{"formula": "cubic silver tantalate", "case": "+1.5% (001) biaxial strain", "xc": "PBEsol", "mean electron effective mass [m_e]": 0.32}
{"formula": "VTiO3", "sg": "Pm-3m", "case": "at 4 GPa", "xc": "LDA", "calculated band gap [eV]": 0.0}